Computed values

Q: What does PBEsol give for Ba2SrHf2O7 in I4/mmm?
A: The average electron effective mass is 0.50 mₑ.

Q: What does HISS give for ordered CuIn0.5Ga0.5TeSe in P1?
A: The average electron effective mass is 0.12 mₑ.